Calculated properties

thermal atomic layer deposition of Rh on Rh(111) from RhH(PF3)4 and N2H4, with RhH(PF3)4 dosed first, doses: 10 Pa for 2 s then 100 Pa for 10 s, with 5 s purges by a mean-field microkinetic model on r2SCAN+rVV10//rev-vdW-DF2 (worse than guessing on published processes) (remark: this model missed its lab check; the slab's lower magnetic state isn't used; unlimited, CVD-like growth from an endless supply of gas, with solid Rh2P favoured; not yet steady) => net GPC (Rh, 100 °C) 4.5 atoms/nm²